First-principles data

With r2SCAN+rVV10, we obtain for the reaction Si-H* + SiMe3Cl → Si-SiMe3* + HCl (ligand exchange on a hydrogen-ended surface) on Si(100)-(2×1)-H with singly H-terminated dimer atoms (1.18 nm² cell) a Si–Si distance for the bond formed in the reaction, in the product of 2.37 Å.